Simulation summary

| crystal | symmetry | functional | result |
|---|---|---|---|
| RbBa3Sr4Ir4Ta4O24 | P-43m | DFT-r2SCAN | calculated VBM–CBM gap 0.00 eV |
| CsNb14V9Mo2Cr12Si6Te2 | P-6m2 | DFT-r2SCAN | enthalpy of formation -0.22 eV per atom |
| tetragonal Cl4Li2Mg | P4122 | r2SCAN+rVV10 | net spin moment 0.00 μB/atom |
| tetragonal As2CaO4 | P42/mbc | DFT-r2SCAN | density ρ 3.49 g/cm³; energy above the convex hull of competing phases 89 meV per atom; E_coh 4.60 eV per atom |